First-principles data

a mean-field microkinetic model on rev-vdW-DF2 (worse than guessing on published processes) run on (CH3)2NNH2-based thermal ALD of ruthenium from [Ru(acac)2(CO)2] on Ru(0001), doses: 10 Pa for 2 s then 100 Pa for 10 s, with 5 s purges, acac: acetylacetonate (remark: this model missed its lab check; the model has no sink for the precursor's carbon, so any that stays limits growth; no growth of Ru, with solid C favoured; that may be false, as this functional puts deposition too far uphill) finished: net Ru growth per cycle (100 °C) = 0.00 atoms/nm², net Ru growth per cycle (200 °C) = 0.00 atoms/nm², net Ru growth per cycle (300 °C) = 0.073 atoms/nm²
CCSD(T)//ωB97X-D3(BJ) run on process FNO2(g) + e⁻ → FNO(g) + O⁺(g) + 2e⁻ (remark: not checked against measurements) finished: thermochemical threshold energy at 0 K = 16.24 eV
r2SCAN+rVV10 run on B2H6 adsorbed on amorphous SiO2 with 4.1 Si-CH3 per nm², coverage 0.69 per nm², intact (remark: one small patch, and a learned potential made the glass) finished: shortest nonbonded distance from adsorbate H to surface O = 2.73 Å, largest change in B-H bond length on adsorption = 0.007 Å
rev-vdW-DF2 run on CHNH(ads) → CNH(ads) + H(ads) on CoSi2(110) with mixed Co/Si termination (remark: not checked against measurements) finished: reaction energy (each species adsorbed separately) = 0.81 eV
harmonic transition-state theory on optB88-vdW//rev-vdW-DF2 run on the reaction SiH3I* → SiH3* + I* on Si-terminated ZrSi2(021) (axes c < a < b) (remark: the same calculation in rev-vdW-DF2 missed its lab check on barriers) finished: log10 of the forward rate constant in s⁻¹ (200 °C) = 11.9, log10 of the forward rate constant in s⁻¹ (300 °C) = 12.0, log10 of the forward rate constant in s⁻¹ (400 °C) = 12.0, log10 of the backward rate constant in s⁻¹ (300 °C, per site at unit coverages) = -3.0, log10 of the reaction probability per collision from the gas (300 °C) = -0.1
B2GP-PLYP-D3(BJ)//ωB97X-D3(BJ) run on Cl atom elimination from VO2Cl upon gas-phase electron capture to leave the VO2⁻ anion (remark: not checked against measurements) finished: thermochemical threshold energy at 0 K = 3.06 eV
r2SCAN run on α-Al2O3 (space group R-3c), vacancy-magnesium pair (V_O–Mg_Al), energetically preferred configuration in each charge state (remark: not checked against measurements) finished: relaxation volume (charge -1, Fermi level at the valence band top) = 2.9 Å³, relaxation volume (charge -1, Fermi level at the conduction band bottom) = -5.0 Å³, slope of the formation energy with tensile biaxial strain in the (001) plane (charge -1, Fermi level at the valence band top) = -164 meV/%, slope of the formation energy with tensile strain under uniaxial stress along [100] (charge -1, Fermi level at the valence band top, minimum over orientations) = -67 meV/%, slope of the formation energy with tensile strain under uniaxial stress along [100] (charge -1, Fermi level at the valence band top, maximum over orientations) = -51 meV/%
r2SCAN run on WSi2 (space group I4/mmm), C11b phase, pure shear stress on the (110) plane in the [1-11] direction (remark: this method missed its lab check) finished: ideal shear strength (first peak of the true stress) = 30.7 GPa, ratio of the ideal strength to the shear modulus = 0.149
scalar-relativistic LDA run on isolated Co⁰–Lu⁰ atom pair, lowest state found, E(AB) − E(A) − E(B) (remark: not checked against measurements) finished: interaction energy (0.7 Å apart) = 661.9 eV, interaction energy (0.8 Å apart) = 362.0 eV, interaction energy (0.9 Å apart) = 203.3 eV, interaction energy (1 Å apart) = 116.5 eV, interaction energy (1.1 Å apart) = 66.58 eV, interaction energy (1.2 Å apart) = 36.84 eV
r2SCAN run on an O vacancy near the interface of amorphous Al2O3 on amorphous InGaZn4O7, 0.2 Å into the amorphous InGaZn4O7 from interface 2 (remark: one site in one model; one charge is only metastable; the glass itself may hold the carrier; a lower structure may be missing; the same calculation in HSE06 missed its lab check) finished: transition level above valence band of amorphous InGaZn4O7 (+2/+1) = 1.71 eV, transition level above valence band of amorphous InGaZn4O7 (+2/0) = 1.54 eV
HSE06 on r2SCAN geometries run on HfO2, oxygen recoil atom, 192-atom monoclinic baddeleyite cell at 0 K, a < b < c setting, β = 99°, one event with 20.6 eV transferred to an atom bound to 4 Hf, knocked approximately 3° away from [-100] and 43° away from a bonded neighbour, with the O atom 2.2 Å ahead lying 1.2 Å off the initial line of flight (remark: not checked against measurements) finished: energy stored in the relaxed damage = 5.42 eV
r2SCAN run on w-Al0.75Sc0.25N with 8.33% As on the anion sublattice, no applied stress, one SQS realization with cell contents Al36Sc12N44As4 (remark: the same calculation in r2SCAN+rVV10 missed its lab check) finished: electromechanical coupling kt² = 12.5 %